Simulation summary

r2SCAN+rVV10 gives MoW3Te4Se4 (P-6m2) a dE_g/dP of 52.2 meV/GPa, a computed slope of Eg versus the natural logarithm of volume of -1.94 eV, a computed V(∂Eg^dir/∂V) of -1.94 eV and a bulk modulus −V(∂P/∂V) of 37.2 GPa.
r²SCAN gives Sn2AlGaCa3 (Imm2) an interband contribution to ε2 at 3 eV of 14 and an interband contribution to ε2 at 5 eV of 5.8.
r²SCAN predicts that FrBe2F5 (C2) has a 2p orbital population per F atom (occupied states) of 5.6 and a centroid of the occupied F 2p PDOS (E_VBM = 0) of -1.86 eV.
r²SCAN gives MgCu5Ga2 (P4/mmm) a ρ × λ (worst axis) of 11.0 ×10⁻¹⁶ Ω m².
r²SCAN predicts that YTi2Si4 (Immm) has a 4d orbital population per Y atom (occupied states) of 2.5, an EF-referenced center of mass of the occupied Y 4d partial DOS of -3.30 eV, a 3d orbital population per Ti atom (occupied states) of 3.1, an EF-referenced center of mass of the occupied Ti 3d partial DOS of -2.02 eV, a 3p orbital population per Si atom (occupied states) of 3.0 and an EF-referenced center of mass of the occupied Si 3p partial DOS of -4.26 eV.
r²SCAN predicts that Ca2Au4Zn3Sn (P-4m2) has a Fermi-level DOS including spin-orbit effects of 0.39 per eV per atom.
r²SCAN predicts that KTl2GaF6 (Fm-3m) has a volume of 16.9 Å^3/atom.
r2SCAN+rVV10 shifted to the HSE06 gap gives K2ThI4Br2 (C2/m) a long-wavelength refractive index of 1.93, a high-frequency relative permittivity of 3.71, a n at 589 nm of 1.99, a birefringence Δn at long wavelengths of 0.061, an optical birefringence at 589 nm of 0.078 and a νd of 18.